Calculated properties

magnesium telluride (MgTe) (R-3m, rhombohedral), at 300 K by r²SCAN+rVV10 → median mean free path of heat-carrying phonons 64 nm, median velocity of the phonons responsible for heat conduction 1.7 km/s, median relaxation time of heat-carrying phonons 30 ps
CuMgO2 (Cmme, orthorhombic), at 300 K by r2SCAN → median mean free path of heat-carrying phonons 52 nm, median velocity of the phonons responsible for heat conduction 3.9 km/s, median relaxation time of heat-carrying phonons 11 ps
Bi3Se4Br (C2/m, monoclinic), at 600 K by r²SCAN+rVV10 → median mean free path of heat-carrying phonons 7.2 nm, median velocity of the phonons responsible for heat conduction 1.3 km/s, median relaxation time of heat-carrying phonons 5.7 ps
BaMn(AsO4)2 (C2/m), at 600 K by r²SCAN+U → median mean free path of heat-carrying phonons 1.1 nm, median velocity of the phonons responsible for heat conduction 2.3 km/s, median relaxation time of heat-carrying phonons 0.52 ps
Sr2BN2Cl (Pnma, orthorhombic), at 300 K by r2SCAN → median mean free path of heat-carrying phonons 13 nm, median velocity of the phonons responsible for heat conduction 1.9 km/s, median relaxation time of heat-carrying phonons 7.4 ps
Sr3Mo2N6 (Imm2), at 300 K by r2SCAN → median mean free path of heat-carrying phonons 33 nm, median velocity of the phonons responsible for heat conduction 3.3 km/s, median relaxation time of heat-carrying phonons 9.1 ps
Cs2U2O7 (C2/m), at 300 K by r2SCAN → median mean free path of heat-carrying phonons 2.7 nm, median velocity of the phonons responsible for heat conduction 1.9 km/s, median relaxation time of heat-carrying phonons 1.3 ps
CaMn(CO3)2 (R-3), at 300 K by r²SCAN+U → median mean free path of heat-carrying phonons 14 nm, median velocity of the phonons responsible for heat conduction 3.3 km/s, median relaxation time of heat-carrying phonons 3.7 ps
CuNi2(PO4)2 (P21/c), at 300 K by r²SCAN+U → median mean free path of heat-carrying phonons 58 nm, median velocity of the phonons responsible for heat conduction 3.2 km/s, median relaxation time of heat-carrying phonons 16 ps
BaLaZnNbO6 (P1), at 300 K by r2SCAN → median mean free path of heat-carrying phonons 20 nm, median velocity of the phonons responsible for heat conduction 2.9 km/s, median relaxation time of heat-carrying phonons 5.8 ps
CaMg3O4 (Pmmm, orthorhombic), at 300 K by r2SCAN → median mean free path of heat-carrying phonons 32 nm, median velocity of the phonons responsible for heat conduction 5.3 km/s, median relaxation time of heat-carrying phonons 4.9 ps
half-Heusler ThRhSb, at 300 K by r²SCAN+rVV10 → median mean free path of heat-carrying phonons 18 nm, median velocity of the phonons responsible for heat conduction 2.0 km/s, median relaxation time of heat-carrying phonons 8.5 ps
33R-SiC (R3m), at 600 K by r2SCAN → median mean free path of heat-carrying phonons 100 nm, median velocity of the phonons responsible for heat conduction 6.9 km/s, median relaxation time of heat-carrying phonons 15 ps
BaFe2(SeO3)4 (P2/c, monoclinic), at 300 K by r²SCAN+U → median mean free path of heat-carrying phonons 11 nm, median velocity of the phonons responsible for heat conduction 2.0 km/s, median relaxation time of heat-carrying phonons 5.2 ps
Zn3TeS2 (Cc, monoclinic), at 600 K by r2SCAN → median mean free path of heat-carrying phonons 93 nm, median velocity of the phonons responsible for heat conduction 2.4 km/s, median relaxation time of heat-carrying phonons 38 ps
BaMg2Se3 (Immm, orthorhombic), at 300 K by r²SCAN+rVV10 → median mean free path of heat-carrying phonons 8.7 nm, median velocity of the phonons responsible for heat conduction 2.1 km/s, median relaxation time of heat-carrying phonons 4.9 ps
Ba2SiO2S2 (P2_1/m, monoclinic), at 300 K by r2SCAN → median mean free path of heat-carrying phonons 27 nm, median velocity of the phonons responsible for heat conduction 2.2 km/s, median relaxation time of heat-carrying phonons 12 ps
wurtzite-derived Mg2SbN3 (Cmc21), at 600 K by r2SCAN → median mean free path of heat-carrying phonons 100 nm, median velocity of the phonons responsible for heat conduction 3.7 km/s, median relaxation time of heat-carrying phonons 26 ps
Cu2CdSnSe3S (Cm, monoclinic), at 300 K by r2SCAN → median mean free path of heat-carrying phonons 220 nm, median velocity of the phonons responsible for heat conduction 2.1 km/s, median relaxation time of heat-carrying phonons 87 ps
langasite-type Sr3Al3NbSi2O14, at 600 K by r2SCAN → median mean free path of heat-carrying phonons 4.5 nm, median velocity of the phonons responsible for heat conduction 2.9 km/s, median relaxation time of heat-carrying phonons 1.5 ps
Sc2O2(SeO3) (P21/c), at 600 K by r2SCAN → median mean free path of heat-carrying phonons 16 nm, median velocity of the phonons responsible for heat conduction 3.1 km/s, median relaxation time of heat-carrying phonons 5.3 ps
ordered Hf0.5Zr0.5O2 (P-1, triclinic), at 300 K by r2SCAN → median mean free path of heat-carrying phonons 36 nm, median velocity of the phonons responsible for heat conduction 3.2 km/s, median relaxation time of heat-carrying phonons 11 ps
InSe3 (P1, triclinic), at 600 K by r²SCAN+rVV10 → median mean free path of heat-carrying phonons 10 nm, median velocity of the phonons responsible for heat conduction 1.4 km/s, median relaxation time of heat-carrying phonons 6.3 ps
Ca3(BO3)As (P6_3/mmc, hexagonal), at 600 K by r2SCAN → median mean free path of heat-carrying phonons 7.6 nm, median velocity of the phonons responsible for heat conduction 3.1 km/s, median relaxation time of heat-carrying phonons 2.4 ps
YBiS3 (P21/m), at 600 K by r²SCAN+rVV10 → median mean free path of heat-carrying phonons 24 nm, median velocity of the phonons responsible for heat conduction 1.9 km/s, median relaxation time of heat-carrying phonons 11 ps
lanthanum(III) phosphate (LaPO4) (Cmcm, orthorhombic), at 300 K by r2SCAN → median mean free path of heat-carrying phonons 26 nm, median velocity of the phonons responsible for heat conduction 3.2 km/s, median relaxation time of heat-carrying phonons 7.1 ps
Sc2SeS2 (Immm, orthorhombic), at 600 K by r2SCAN → median mean free path of heat-carrying phonons 16 nm, median velocity of the phonons responsible for heat conduction 2.9 km/s, median relaxation time of heat-carrying phonons 5.6 ps
Li2Si2O5 (Ccc2), at 300 K by r2SCAN → median mean free path of heat-carrying phonons 77 nm, median velocity of the phonons responsible for heat conduction 4.1 km/s, median relaxation time of heat-carrying phonons 15 ps
NaCrSe2 (R-3m, rhombohedral), at 300 K by r2SCAN → median mean free path of heat-carrying phonons 20 nm, median velocity of the phonons responsible for heat conduction 2.2 km/s, median relaxation time of heat-carrying phonons 8.9 ps
CoSi3P3 (P2_1, monoclinic), at 300 K by r2SCAN → median mean free path of heat-carrying phonons 160 nm, median velocity of the phonons responsible for heat conduction 4.5 km/s, median relaxation time of heat-carrying phonons 30 ps
BaV(SO4)2 (R-3), at 600 K by r²SCAN+U → median mean free path of heat-carrying phonons 8.9 nm, median velocity of the phonons responsible for heat conduction 2.7 km/s, median relaxation time of heat-carrying phonons 3.0 ps
Mo2TeSeS2 (P3m1, trigonal), at 600 K by r²SCAN+rVV10 → median mean free path of heat-carrying phonons 58 nm, median velocity of the phonons responsible for heat conduction 3.1 km/s, median relaxation time of heat-carrying phonons 14 ps